Computed values

Calculations on gaseous ReBr3 (name: rhenium tribromide) with G0W0@ωB97X-D3(BJ)//ωB97X-D3(BJ) (remark: not checked against measurements) yield a binding energy of occupied level 19, counted from the highest, with levels of like energy grouped of 24.2 eV and a binding energy of occupied level 20, counted from the highest, with levels of like energy grouped of 24.6 eV.
Calculations on gaseous WF6(NMe3) (name: hexafluoro(trimethylamine)tungsten) with G0W0@ωB97X-D3(BJ)//ωB97X-D3(BJ) (remark: not checked against measurements) yield a binding energy of occupied level 19, counted from the highest, with levels of like energy grouped of 24.0 eV, a binding energy of occupied level 20, counted from the highest, with levels of like energy grouped of 30.0 eV, a binding energy of occupied level 21, counted from the highest, with levels of like energy grouped of 35.9 eV and a binding energy of occupied level 22, counted from the highest, with levels of like energy grouped of 36.8 eV.
With G0W0@ωB97X-D3(BJ)//ωB97X-D3(BJ), we obtain for gaseous CoCp(CO)(NMe3) (name: carbonyl(cyclopentadienyl)(trimethylamine)cobalt) (remark: not checked against measurements; a ground state's spin is unsure) a binding energy of occupied level 19, counted from the highest, with levels of like energy grouped of 13.5 eV, a binding energy of occupied level 20, counted from the highest, with levels of like energy grouped of 13.9 eV, a binding energy of occupied level 21, counted from the highest, with levels of like energy grouped of 14.6 eV, a binding energy of occupied level 22, counted from the highest, with levels of like energy grouped of 14.7 eV, a binding energy of occupied level 23, counted from the highest, with levels of like energy grouped of 14.8 eV and a binding energy of occupied level 24, counted from the highest, with levels of like energy grouped of 15.0 eV.
Calculations on gaseous Ir(Me-amd)(CO)2 (name: dicarbonyl(N,N'-dimethylacetamidinato)iridium) with G0W0@ωB97X-D3(BJ)//ωB97X-D3(BJ) (remark: not checked against measurements) yield a binding energy of occupied level 19, counted from the highest, with levels of like energy grouped of 18.5 eV, a binding energy of occupied level 20, counted from the highest, with levels of like energy grouped of 19.0 eV, a binding energy of occupied level 21, counted from the highest, with levels of like energy grouped of 21.5 eV, a binding energy of occupied level 22, counted from the highest, with levels of like energy grouped of 23.4 eV, a binding energy of occupied level 23, counted from the highest, with levels of like energy grouped of 24.2 eV and a binding energy of occupied level 24, counted from the highest, with levels of like energy grouped of 26.8 eV.
Calculations on gaseous Sb(OMe)2 (name: dimethoxoantimony) with G0W0@ωB97X-D3(BJ)//ωB97X-D3(BJ) (remark: not checked against measurements) yield a binding energy of occupied level 19, counted from the highest, with levels of like energy grouped of 30.7 eV.
With G0W0@ωB97X-D3(BJ)//ωB97X-D3(BJ), we obtain for gaseous Rh(MeCp)(C2H4)2 (name: bis(ethylene)(methylcyclopentadienyl)rhodium) (remark: not checked against measurements) a binding energy of occupied level 19, counted from the highest, with levels of like energy grouped of 15.0 eV, a binding energy of occupied level 20, counted from the highest, with levels of like energy grouped of 15.9 eV, a binding energy of occupied level 21, counted from the highest, with levels of like energy grouped of 16.8 eV, a binding energy of occupied level 22, counted from the highest, with levels of like energy grouped of 17.7 eV, a binding energy of occupied level 23, counted from the highest, with levels of like energy grouped of 18.1 eV and a binding energy of occupied level 24, counted from the highest, with levels of like energy grouped of 18.7 eV.
With G0W0@ωB97X-D3(BJ)//ωB97X-D3(BJ), we obtain for gaseous Ru(chd)(CO) (name: carbonyl(1,3-cyclohexadiene)ruthenium) (remark: not checked against measurements) a binding energy of occupied level 19, counted from the highest, with levels of like energy grouped of 23.8 eV, a binding energy of occupied level 20, counted from the highest, with levels of like energy grouped of 26.1 eV and a binding energy of occupied level 21, counted from the highest, with levels of like energy grouped of 33.3 eV.
Calculations on gaseous Ir(acac)(CO)2 (name: (acetylacetonato)dicarbonyliridium) with G0W0@ωB97X-D3(BJ)//ωB97X-D3(BJ) (remark: not checked against measurements) yield a binding energy of occupied level 19, counted from the highest, with levels of like energy grouped of 16.2 eV, a binding energy of occupied level 20, counted from the highest, with levels of like energy grouped of 16.7 eV, a binding energy of occupied level 21, counted from the highest, with levels of like energy grouped of 17.4 eV, a binding energy of occupied level 22, counted from the highest, with levels of like energy grouped of 18.2 eV, a binding energy of occupied level 23, counted from the highest, with levels of like energy grouped of 18.8 eV and a binding energy of occupied level 24, counted from the highest, with levels of like energy grouped of 19.5 eV.
With G0W0@ωB97X-D3(BJ)//ωB97X-D3(BJ), we obtain for gaseous TaCl4(OSiMe3) (name: tetrachloro(trimethylsiloxo)tantalum) (remark: not checked against measurements) a binding energy of occupied level 19, counted from the highest, with levels of like energy grouped of 22.7 eV, a binding energy of occupied level 20, counted from the highest, with levels of like energy grouped of 23.6 eV, a binding energy of occupied level 21, counted from the highest, with levels of like energy grouped of 24.4 eV, a binding energy of occupied level 22, counted from the highest, with levels of like energy grouped of 25.2 eV and a binding energy of occupied level 23, counted from the highest, with levels of like energy grouped of 30.5 eV.
Calculations on gaseous GeCl(NMe2)2 (name: chlorobis(dimethylamido)germanium) with G0W0@ωB97X-D3(BJ)//ωB97X-D3(BJ) (remark: not checked against measurements) yield a binding energy of occupied level 19, counted from the highest, with levels of like energy grouped of 20.2 eV, a binding energy of occupied level 20, counted from the highest, with levels of like energy grouped of 20.8 eV, a binding energy of occupied level 21, counted from the highest, with levels of like energy grouped of 23.0 eV, a binding energy of occupied level 22, counted from the highest, with levels of like energy grouped of 24.2 eV, a binding energy of occupied level 23, counted from the highest, with levels of like energy grouped of 27.6 eV and a binding energy of occupied level 24, counted from the highest, with levels of like energy grouped of 28.1 eV.
Calculations on gaseous La(iPr-fmd)2 (name: bis(N,N'-diisopropylformamidinato)lanthanum) with G0W0@ωB97X-D3(BJ)//ωB97X-D3(BJ) (remark: not checked against measurements) yield a binding energy of occupied level 19, counted from the highest, with levels of like energy grouped of 18.2 eV, a binding energy of occupied level 20, counted from the highest, with levels of like energy grouped of 18.7 eV, a binding energy of occupied level 21, counted from the highest, with levels of like energy grouped of 19.9 eV, a binding energy of occupied level 22, counted from the highest, with levels of like energy grouped of 22.3 eV, a binding energy of occupied level 23, counted from the highest, with levels of like energy grouped of 23.5 eV and a binding energy of occupied level 24, counted from the highest, with levels of like energy grouped of 24.1 eV.
With G0W0@ωB97X-D3(BJ)//ωB97X-D3(BJ), we obtain for gaseous Fe(CO)(NO) (name: carbonyl(nitrosyl)iron) (remark: not checked against measurements; spin-contaminated) a binding energy of occupied level 19, counted from the highest, with levels of like energy grouped of 22.0 eV, a binding energy of occupied level 20, counted from the highest, with levels of like energy grouped of 33.8 eV and a binding energy of occupied level 21, counted from the highest, with levels of like energy grouped of 35.1 eV.